First-principles data

Formula, Space group, System, Theory, Remark, Result
zircon (ZrSiO₄), -, As at an interstitial site, HSE, a lower state may be missing; the host's gap may be too narrow; the guest may have taken a host atom's site; this method missed its lab check, (+1/+3) thermodynamic transition level above the valence band edge 3.81 eV; (+1/+3) thermodynamic transition level below the conduction band edge 2.65 eV
wurtzite AlN, P63mc, "B on Al's site next to Zr on Al's site, charge -1, spin 1, about Cs symmetry, nucleus: Zr with 5 N at 2.13 to 2.60 Å, part of the defect and with the most spin", HSE, "hardly checked against measurements for such a metal; sensitive to the k-mesh; much of the isotropic part may be the PAW potential's error; the isotropic part is numerically unsure by about 3 MHz; the orbital term is left out, and may be large; the isotropic part lacks core polarization", A(⁹¹Zr) principal value (smallest in magnitude) 4.13 MHz; intermediate-magnitude principal value of the ⁹¹Zr hyperfine tensor -7.37 MHz; zirconium-91 principal hyperfine coupling (largest in magnitude) 17.2 MHz
"B at the Σ3 symmetric tilt GB (coherent twin, plane (112), axis [11̄0]) in bcc W", -, "interstitial solute, N/A = 2.71 nm⁻²", LAK + Landauer transport, the same calculation in r2SCAN missed its lab check on pure metals' clean boundaries; may not be converged, increase in resistance-area product over the clean boundary 0.3 fΩ m²; resistance–area product (RA) 1.40 fΩ m²; mean electron reflectance 50.6 %; specific Landauer conductance (per unit area) 0.3612 ×10¹⁵ S/m²
rutile SnO₂, -, "Zn–vacancy defect pair (Zn(Sn)–Vac(O)), charge +1, spin 1/2, about Cs symmetry, nucleus: Sn with 6 O at 2.01 to 2.08 Å, 4.72 Å from the atom with the most spin", DD-PBE0 on HSE06 geometries, the isotropic part lacks core polarization, Fermi contact term of the ¹¹⁹Sn hyperfine interaction 12.8 MHz; axial component b of the tin-119 hyperfine tensor (A∥ = A_iso + 2b) 0.31 MHz
the reaction CoH(PF3)4* + H* → Co(PF3)4* + H2* on Co/Si-terminated CoSi2(110), -, -, harmonic transition-state theory on optB88-vdW//rev-vdW-DF2, the same calculation in rev-vdW-DF2 missed its lab check on barriers, "log10 of the forward rate constant in s⁻¹ at 200 °C, per site at unit coverages 7.4; log10 of the forward rate constant in s⁻¹ at 300 °C, per site at unit coverages 8.5; log10 of the forward rate constant in s⁻¹ at 400 °C, per site at unit coverages 9.3; common logarithm of the rate constant of the back reaction in s⁻¹ per site, at 300 °C and unit coverages 11.9"
tetragonal (P4mm) BaTiO₃(001) sandwiched between short-circuited Al(001) electrodes, -, "16 cation planes thick, ending in TiO2 below and BaO above, fcc Al strained to fit the film, started as one domain, polarized toward the top interface, polarity named as it started, planes counted from the interface that the polarization points away from", r2SCAN+rVV10, "not checked against measurements; the film split into two opposed domains, so its polarization and field are only means; an electrode reconstructed", DOS at the Fermi level in cation layer 13 0.67 per eV per cation; DOS at the Fermi level in cation layer 14 0.0079 per eV per cation; DOS at the Fermi level in cation layer 15 0.63 per eV per cation; DOS at the Fermi level in cation layer 16 0.018 per eV per cation
Ir interstitial in a-Si₂N₂O, -, "net charge +1, Fermi energy at midgap, cell average over ground-state sites", r²SCAN, not checked against measurements; a learned potential made the glass; the guest binds to a flaw of the glass in some cells, E_sol (ref. bulk Ir) 3.87 eV; E_sol (ref. free Ir atom) -3.23 eV
non-crystalline In–Ga–Zn oxide with [In]:[Ga]:[Zn] = 3:2:1, -, "H atom (neighbours Zn at 1.74 Å (which has 4 O), Zn at 1.80 Å (4 O); nearest O at 2.55 and 2.60 Å) at an O vacancy with one H 2.8 Å away (charge 0; as H on metal; the missing O was bonded to 1 In, 1 Ga and 2 Zn; the metals nearest to the vacant site are Ga at 2.0 Å, In at 2.0 Å, Zn at 2.2 Å, Zn at 2.5 Å and In at 3.6 Å)", LAK on r2SCAN geometries, a learned potential made the glass; it may ionize in a larger cell; this form is never the stable one in HSE06, site-projected s spin magnetisation (PAW sphere) 0.025 electrons
H at an O vacancy near the interface of SiO₂ with the polar faces of 4H-SiC, -, "0.7 Å inside the amorphous SiO₂ layer from interface 2, which it forms with the C face ((0001̄)) of 4H-SiC", HISS, one site in one model; shallow levels aren't counted, trap charge state in equilibrium with EF at Ev of 4H-SiC 1 e; equilibrium charge state at EF = EC in 4H-SiC -1 e
monoclinic HfO2(001) on amorphous SiO2, -, O atom (bonded to 1 O at 1.44 Å and 2 Hf at 2.05 to 2.65 Å; 3.1 Å from the defect's centre; 0.3 Å into the monoclinic HfO2 from the interface) at Y on Hf's site (charge +1; 1.0 Å into the monoclinic HfO2 from the interface) in a stack, HSE06 ΔSCF, atoms' shifts narrowly missed their lab check; one small model of the interface, O 1s BE shift vs. the same atom without the defect 3.54 eV
SiH₂Cl₂* → SiHCl₂* + H* over Si-terminated TaSi₂(101̄2) in the presence of 3.9 N(CH₃)₂ per nm², -, slab cell with a surface area of 1.53 nm², RPBE//rev-vdW-DF2, "the layer rearranges into a higher form than its reference, and a lower one may exist; getting through the layer probably has a higher barrier", "transition-state level on the energy profile, with the gas-phase reactant as zero 1.23 eV"
a-InGaO (In:Ga = 2:1), -, "In atom (bonded to 6 O; 3.49 Å from the defect) at an O vacancy holding one H (charge +1; as H on metal; the missing O was bonded to 1 In and 2 Ga; nearest metals Ga at 1.8 Å, Ga at 2.0 Å, In at 2.6 Å, In at 3.3 Å and In at 3.3 Å)", HSE06 on r2SCAN geometries, "such values missed their lab check, which had only other elements; a learned potential made the glass", ¹¹⁵In quadrupolar coupling constant C_Q 268 MHz